First-principles data

Compound  Theory  Remark  Activation energy relative to the separately adsorbed reactants [eV]
CH₃C(C)C(CH)CH₃ + O → CH₃C(C)C(C)CH₃ + OH reaction with all species adsorbed on Ru(101̄1)  rev-vdW-DF2  this method missed its lab check  1.37
the reaction Mo((CH3)3CN)2Cl2* + Al* → Mo((CH3)3CN)2Cl* + AlCl* on Mo(110)  RPBE//rev-vdW-DF2  the barrier may be far too high, as the path may not begin at the reactant's lowest pose; an earlier saddle may be higher  1.01